DFT results

HfNbGa6 in P4/mmm; DFT-r2SCAN; volume 16.2 Å3/atom
cubic Cs2LiY(BH4)6 in Fm-3, no. 202; DFT-r2SCAN; electron effective mass for density of states calculations 4.8 m₀; CB effective density of states at 300 K 2.6e+20 per cm³; ΔE to next CB 0.00 eV; mh* 2.0 m₀; m*_DOS,h 4.5 m₀; effective density of states in the valence band at 300 K 2.4e+20 per cm³
RhRuS4 in P21/c; DFT-r2SCAN (remark: metallic, and in good metals electrons carry most of the heat); K/G 1.80; longitudinal speed of sound 6.68 km s⁻¹; transverse sound velocity 3.77 km s⁻¹; average speed of sound 4.19 km s⁻¹; ΘD 504 K; lower limit of lattice thermal conductivity 1.3 W/m·K
monoclinic Li4CrU3S8 in C2/m, no. 12; DFT-HSE06; calculated energy gap 0.00 eV
Rb4ClF3 in Cmmm; r2SCAN+rVV10; calculated energy gap 5.75 eV
monoclinic Rb2CeMnO4 in P2/m, no. 10; r2SCAN+U shifted to the HSE06 gap; refractive index in the long-wavelength limit 1.92; clamped-ion dielectric permittivity ε(∞) 3.70; real refractive index (589 nm) 1.98; birefringence in the long-wavelength limit 0.169; birefringence at 589 nm 0.205; Abbe number 19
monoclinic Ni3TeSe in P21/m, no. 11; DFT-HSE06; calculated energy gap 0.00 eV
monoclinic ordered Cs0.4Na0.6I in C2/m, no. 12; r2SCAN+rVV10; Cs-site Vzz -1.71 ×10²¹ V/m²; quadrupole asymmetry parameter for cesium 0.06; absolute value of the nuclear quadrupole coupling constant of cesium 0.142 MHz; maximum cesium nuclear quadrupole resonance (NQR) frequency 0.030 MHz
tetragonal LaNb2Ir2 in I4/mmm, no. 139; DFT-r2SCAN; average interband ε₂ between 800 and 2500 nm 22
trigonal K3CdCr2Cl9 in P-3m1, no. 164; r2SCAN+U+rVV10; volume 25.0 Å3/atom
monoclinic CeTeO5 in C2/c, no. 15; r2SCAN shifted to the HSE06 gap; n (E ∥ b, λ = 589 nm) 2.05; c-axis refractive index at 589 nm 2.07; index of refraction for 589 nm light polarized perpendicular to the bc-plane 2.30
SrNi2Zn in R-3m; DFT-r2SCAN; ε2^inter(0.5 eV) 23; ε2^inter(0.75 eV) 22; ε2^inter(1 eV) 19; ε2^inter(1.25 eV) 14; ε2^inter(1.5 eV) 16; ε2^inter(2 eV) 13